IrLaOsSi2 (I-4m2) by r2SCAN+rVV10 → volume 17.6 Å^3/atom
claudetite II (As2O3) (P2_1/c) by r2SCAN meta-GGA → calculated Kane energy EP of the lowest direct interband transition 0.33 eV